Computed values

Fe2B(101) grown on BeS(110) by r²SCAN+rVV10 (remark: this method failed a lab check: work of separation) => work of separation 1.41 J m⁻²
RuO2(100) grown on Ga2Se3(010) by r²SCAN+rVV10 (remark: this method failed a lab check: work of separation) => work of separation 0.743 J m⁻²
I4/mmm XeF2(101) on P4/nmm Ba2OTe(001) by r²SCAN+rVV10 => work of separation 1.09 J m⁻², shortest nearest-neighbor distance across the interface 2.04 Å, interface dipole 1.92 eV
Tb(10-10) grown on Ba2SnO4(001) by r²SCAN+rVV10 (remark: this method failed a lab check: work of separation) => work of separation 1.13 J m⁻²